First-principles data

H grain-boundary diffusion in fcc Ir along the Σ5 (210)[001] symmetric tilt boundary
functional: DFT (r2SCAN)
remark: this method missed its lab check
ΔE_seg (reference: most stable solute site in bulk Ir, negative = segregation favored): -0.90 eV